Computed values

| crystal | space group | functional | result |
|---|---|---|---|
| monoclinic AgCrO4 | P21/c | r²SCAN+rVV10 | hole mass 4° off the a-axis 2.5 m0; hole effective mass at 4° from the c* axis 11 m0; b-axis hole mass m_h,b 21 m0 |
| tetragonal SrAg2O2 | I41/amd | DFT (r2SCAN) | principal EFG component V_zz at the Ag site -20.5 ×10²¹ V/m²; Ag quadrupolar asymmetry parameter η_Q 0.47; principal EFG component V_zz at the Sr site -11.6 ×10²¹ V/m²; Sr quadrupolar asymmetry parameter η_Q 0.00; abs(C_Q) for Sr 85.7 MHz; highest Sr NQR frequency 14.3 MHz |
| rhombohedral Zn3GaAlSe6 | R3 | GW (G0W0 from r²SCAN) | calculated E_g (direct) 3.02 eV; Z factor at the valence band edge 0.78; quasiparticle residue at the bottom of the conduction band 0.80; calculated band gap including spin-orbit coupling 2.94 eV; calculated minimum vertical band gap in the presence of SOC 2.94 eV |
| monoclinic KNaAs2O6 | C2/c | DFT (r2SCAN) | mean atomic volume 14.9 Å3/atom |
| tetragonal Rb2KZnBr5 | I4/mcm | r²SCAN+rVV10 | calculated E_g (direct) 4.25 eV |
| LaAmO4 | R-3m | DFT (r2SCAN) | La 5d projected DOS at the Fermi level (states/eV per La atom) 0.020; La 4f projected DOS at the Fermi level (states/eV per La atom) 0.011; Am 6d projected DOS at the Fermi level (states/eV per Am atom) 0.008; Am 5f projected DOS at the Fermi level (states/eV per Am atom) 1.05; O 2p projected DOS at the Fermi level (states/eV per O atom) 0.24 |
| orthorhombic Rb2GaSb2 | Pnma | r²SCAN + SOC | spin splitting of the valence band 0.00 meV; valence-band spin-splitting constant 0.00 eV Å; conduction-band spin splitting 0.00 meV; spin-splitting coefficient α for conduction electrons 0.00 eV Å |
| hexagonal SrIr2Zn3 | P6/mmm | DFT (r2SCAN) | mean atomic volume 17.8 Å3/atom |